First-principles data

According to r2SCAN meta-GGA, ε-Hf₃N₂ (face: (1 1 0), rich: N) has a surface energy of the most stable (110) termination in the N-rich limit of 2.58 J m-2 and a WF of the (110) termination with the lowest surface energy at the N-rich chemical potential limit of 3.20 eV.